Computed values

amorphous InGaZnO4, O atom (bonded to 1 In, 1 Ga and 1 Zn; 3.49 Å from the defect) at an O vacancy (charge +2; the missing O was bonded to 3 In; nearest metals In at 2.1 Å, In at 2.2 Å, In at 2.2 Å, Zn at 3.0 Å and In at 3.2 Å); HSE06 on r2SCAN geometries (remark: such values missed their lab check; a learned potential made the glass); ¹⁷O quadrupolar coupling constant C_Q: 5.36 MHz